First-principles data

wurtzite Ga0.75Sc0.25N with compensating vacancies on 2.08% of the cation sites and compensating vacancies on 2.08% of the N sites, stress-free, one quasi-random Ga35Sc12N47 cell
functional: PBEsol
unit-cell parameter a: 3.273 Å
lattice constant c: 5.213 Å

borophosphosilicate glass with three B and two P to 14 Si (modelled as Si28B6P4O75), reaction Si-O + HF → Si-F + H-O of one molecule with one Si-O bond, at one 1.63 Å bond picked for a low transition state, with the attacked Si bonded to 4 O, and the leaving O to 2 Si at an angle of 126° to the bond
functional: r2SCAN on r2SCAN+rVV10 geometries
remark: the same calculation in r2SCAN+rVV10 missed its lab check on reaction energies; the glass is a bond-switching model
reaction energy ΔE referenced to the isolated molecule and the bare glass, negative if favorable: -0.23 eV

wurtzite GaN with 50% Y on the cation sublattice, single-domain, fully relaxed Ga24Y24N48 supercell, one special quasi-random structure
functional: r2SCAN
remark: the same calculation in r2SCAN+rVV10 missed its lab check
piezoelectric charge coefficient (d33): 40.9 pm/V
piezoelectric charge coefficient (d31): -18.4 pm/V
piezoelectric charge coefficient (d15): -1.9 pm/V
d33,f piezo coefficient of a clamped thin film (c-axis direction): 15.33 pm/V

F-Si(110) surface with each top Si atom singly terminated, etch step (*Si)SiF3 → *SiF + SiF2(g) (SiF2 leaving; once the site has reacted with 2 F2), periodic slab with a lateral area of 1.25 nm²
functional: r2SCAN+rVV10
remark: its k-points omit Γ, so the gap may be too wide; may include the relief of strain in an etched pit
position of the slab's highest occupied electronic level after the step and loss of any gaseous product (vacuum level set to zero): -7.06 eV
lowest unoccupied orbital energy ε_LUMO of the slab relative to E_vac (post-step, any volatile product removed): -5.06 eV

reaction Ru(PhEt)(chd)* → Ru(chd)* + PhEt* on Ru(0001) precovered with 0.6 PhEt per nm², 1.59 nm² cell, PhEt: ethylbenzene, chd: 1,3-cyclohexadiene
functional: RPBE//rev-vdW-DF2
remark: any barrier to entering the layer is left out; DFT didn't follow the whole path
E_TS relative to the gas-phase reactant: 2.14 eV

gas-phase dissociation Ir(hfac)(C2H4)2 → Ir(hfac)(C2H4) + C2H4, hfac: hexafluoroacetylacetonato
functional: r2SCAN-D4//ωB97X-D3(BJ)
remark: not checked against measurements
0 K bond dissociation energy: 2.47 eV

reaction W(CH3C(CH2)(CH3)N)((CH3)3CN)* → W((CH3)3CN)* + CH3C(CH2)(CH3)N* on Si-terminated tetragonal WSi2(112)
functional: harmonic transition-state theory on rev-vdW-DF2
remark: this method missed its lab check on barriers; the saddle has no imaginary mode on a rigid slab
log10 of the forward rate coefficient in s⁻¹ at 200 °C: -5.0
log10 of the forward rate coefficient in s⁻¹ at 300 °C: -1.9
log10 of the forward rate coefficient in s⁻¹ at 400 °C: 0.3
log10 of the reverse rate coefficient in s⁻¹ per surface site at 300 °C, for unit coverages of the reacting species: -0.4

Σ17 (223)[1-10] symmetric tilt grain boundary in CsCl-type NiAl
functional: r2SCAN
remark: not checked against measurements
excess energy of the grain boundary per unit area: 1.091 J/m^2
interface excess volume per area: 0.31 Å

amorphous HfO2 surface bearing 6.7 OH groups per nm², reaction O-H* + Zr(NMe2)4 → O-Zr(NMe2)3* + HNMe2 (Zr(NMe2)4 = tetrakis(dimethylamido)zirconium), lateral cell area: 1.19 nm²
functional: r2SCAN+rVV10
remark: not checked against measurements; one patch of a glass that a learned potential made
ΔE_r for forming the adsorbed products from the non-interacting reactants: -2.14 eV
ΔE_r for non-interacting reactants going to non-interacting products: -1.01 eV
reaction energy from the separated reactants to the separated products, with the surface annealed: -2.07 eV
energy cost of desorbing the volatile by-product: 1.13 eV

non-crystalline In–Ga–Zn oxide with [In]:[Ga]:[Zn] = 4:2:3, O atom (bonded to 3 In and 1 Ga; 3.03 Å from the defect) at an O vacancy (charge 0; the missing O was bonded to 3 In and 1 Zn; nearest metals In at 1.9 Å, In at 2.2 Å, Zn at 2.3 Å, In at 2.3 Å and Zn at 3.2 Å)
functional: r2SCAN
remark: such values missed their lab check; a learned potential made the glass; it may ionize in a larger cell
¹⁷O quadrupole coupling C_Q (eQV_zz/h): 2.37 MHz
EFG asymmetry parameter η: 0.69

titanium monosilicide (Pnma), Ni_Ti center
functional: r2SCAN
remark: not checked against measurements
E_f − E_f,min for Ni sites, Ti-rich limit bounded by zero native defect formation energy: 4.36 eV
E_f − E_f,min for Ni sites, Si-rich limit bounded by zero native defect formation energy: 0.00 eV
relative formation energy of Ni (most stable site = 0) at chemical potentials midway between the two limits: 0.85 eV

Au2Be (I4/mmm)
functional: RPBE
a-axis lattice constant: 2.940 Å
lattice parameter c: 10.417 Å

MeCpH adsorbed on Ir(211), MeCpH: 1-methylcyclopentadiene
functional: RPBE//rev-vdW-DF2
remark: the same calculation in rev-vdW-DF2 missed its lab check
E_ads (negative if bound): -1.94 eV
E_form using CH4 gas and H2 gas as references: 5.19 eV

free-standing Hf0.5Zr0.5O2 slab (parent phase: tetragonal P42/nmc, orientation: (101), cation layers: 5), 4 H2O adsorbed on each side of the slab per 45 Å² cell, Hf and Zr on alternating planes, indexed to a 3.6 × 3.6 × 5.2 Å bulk cell
functional: r2SCAN+rVV10
remark: not checked against measurements; it may have no barrier to the lower form; sensitive to the arrangement of H; only metastable
mean bond distance of OH bridging 3 cations on the side with the lower vacuum level: 2.35 Å
average Bader charge q(OH) at sites with 3 nearest-neighbour cations on the face of lower vacuum level: -0.71 e
mean bond distance of H2O attached to 1 cation on the side with the lower vacuum level: 2.44 Å
atoms-in-molecules (AIM) charge averaged over H2O species bonded to 1 cation on the face with the lower-lying vacuum level: -0.02 e

Si-C bond breaking in the Si(OH)3-CH2SiH3 model cluster for SiC or SiCO (etch species: HF2⁻, solvent: water), no further explicit waters, etchant at 1 mol/L, associative path
functional: DLPNO-CCSD(T)/CBS//B3LYP-D4 plus ωB97M-V/SMD solvation
remark: this method missed its lab check; B3LYP-D4 and ωB97M-V disagree, so the saddle may be misplaced; with so few waters the separated reactants lie too high, so the etchant seems too reactive
Gibbs free energy barrier at 25 °C (largest rise from the reactants or any preceding minimum): 121.9 kJ/mol
base-10 logarithm of the per-bond Eyring rate in s⁻¹ at 25 °C and an etchant concentration of 1 mol L⁻¹: -8.6

aqueous conversion of [Zn(C4H5NO4)(H2O)3] (octahedral, singlet, ligand bound by 1 amine N and 2 carboxyl O) to [Zn(C4H5NO4)(H2O)2] (trigonal bipyramidal, singlet, ligand bound by 1 amine N and 2 carboxyl O), balanced by liquid water; ligand, in any protonation state: iminodiacetate
functional: r2SCAN-D4/SMD//B3LYP-D4 with no outer waters
remark: not checked against measurements
standard Gibbs free energy change at 25 °C: 0.6 kJ/mol

TS3 (aqueous Si–N cleavage by HF2⁻, Si(NH2)3-NHSi(CH3)3 cluster model of SiCN), 3 further explicit waters, etchant at 1 mol/L, associative path; at this point: H transfer
functional: ωB97M-V/SMD//B3LYP-D4
Si-N WBO (bond to leaving group): 0.51
net atomic charge of the silicon centre from intrinsic atomic orbitals: 1.75 e
IAO charge on the leaving N: -0.95 e

aqueous cleavage of the Ge-Si bond of Ge(OSiH3)2(SiH3)-SiH3 (a cluster model of SiGe under its native oxide) by HF, 3 added explicit waters, c(etchant) = 1 mol/L, along the associative path
functional: PBE0-D3(BJ)/SMD//B3LYP-D4
remark: this method missed its lab check; ωB97M-V's barriers for Ge and SiGe are far above those from measured etch rates
Gibbs free energy barrier at 25 °C (largest rise from the reactants or any preceding minimum): 154.4 kJ/mol
base-10 logarithm of the per-bond Eyring rate in s⁻¹ at 25 °C and an etchant concentration of 1 mol L⁻¹: -14.3

rearranged OH-terminated amorphous Al2O3 after adsorption of 1.8 HF/nm², reaction HF(g) → HF(surface, split or whole), lateral cell area of 1.11 nm²
functional: RPBE//r2SCAN+rVV10
remark: not checked against measurements; a rebuilt layer, which a real surface needn't reach; one patch of a glass that a learned potential made
ΔE_r averaged over coverage from 0 to this value: -1.17 eV
mean ΔE_rxn from 0.9 nm⁻² up to this coverage: -0.94 eV

thermal ALD of RuAl on Al-terminated RuAl(100) from Ru(acac)2(CO)2, then AlH3(N(CH3)3), doses: 10 Pa for 2 s then 100 Pa for 10 s, with 5 s purges, acac: acetylacetonate
functional: a mean-field microkinetic model on optB88-vdW//rev-vdW-DF2 (worse than guessing on published processes)
remark: this model missed its lab check; the model has no sink for the precursor's carbon, so any that stays limits growth; some by-products' volatility is assumed; the cycles deposit an excess of the co-reactant's metal, with solid Al2O3 favoured; the co-reactant alone keeps depositing its own metal
net Al gain per ALD cycle at a substrate temperature of 200 °C: 6.5 atoms/nm²
net Ru gain per ALD cycle at a substrate temperature of 200 °C: 0.00 atoms/nm²
net Al gain per ALD cycle at a substrate temperature of 300 °C: 1300 atoms/nm²
net Ru gain per ALD cycle at a substrate temperature of 300 °C: 0.00 atoms/nm²

HBr adsorbed on bare Ti(0001), coverage 0.84 per nm², intact
functional: vdW-DF2
remark: the same calculation in r2SCAN+rVV10 missed its lab check; at best metastable, as a reacted form is lower in r2SCAN+rVV10
adsorption energy E_ads (negative = exothermic): -0.31 eV

amorphous InGaZnO4, Ga atom (bonded to 5 O; 3.84 Å from the defect) at an O vacancy (charge +2; the missing O was bonded to 2 In and 1 Zn; nearest metals Zn at 2.0 Å, In at 2.1 Å, In at 2.3 Å, Zn at 2.7 Å and Zn at 3.1 Å)
functional: r2SCAN
remark: such values missed their lab check; a learned potential made the glass; the sign means little, as η is near 1
⁷¹Ga C_Q: 18.6 MHz
EFG asymmetry parameter η: 0.92

TaN(001)/amorphous HfO2/TaN(001) with an excess of 4.8 O atoms nm⁻², O atom (bonded to 3 Hf at 2.00 to 2.13 Å; 2.4 Å from the defect's centre; 4.1 Å into the amorphous HfO2 from the electrode's outer plane) at interstitial O (2.2 Å into the amorphous HfO2 from the electrode's outer plane) in a stack
functional: PBEsol ΔSCF on r2SCAN geometries
remark: atoms' shifts narrowly missed their lab check; one small model of the interface; the stack has a lower, rebuilt form
O 1s core-level shift (CLS) referenced to the same atom in the defect-free cell: -0.27 eV
initial-state part of the defect-induced O 1s BE shift (same atom, with vs. without the defect): -0.26 eV
final-state contribution to the O 1s core-level shift relative to the same atom without the defect: -0.01 eV

clean (111) facet of Cu, reaction Ti(NMe2)4 → Ti(NMe2)3* + NMe2* (Ti(NMe2)4 = tetrakis(dimethylamido)titanium), lateral cell area: 0.88 nm²
functional: r2SCAN+rVV10
remark: crowded by its periodic images
d_TS(Ti–N) of the bond cleaved in the reaction: 3.19 Å
lower bound for the imaginary normal-mode frequency of the first-order saddle point: 131 cm-1